Within r²SCAN+rVV10, the non-polar Pbcn phase of HfO2 with 12.5% of the cations replaced by Sc and 6.25% by Mo (fully relaxed Hf26Sc4Mo2O64 supercell, one special quasi-random structure) is found to have an average Bader charge per Sc atom of 2.14 e, an average Bader charge per Hf atom of 2.73 e, an average Bader charge per Mo atom of 2.88 e and an average Bader charge per O atom of -1.33 e.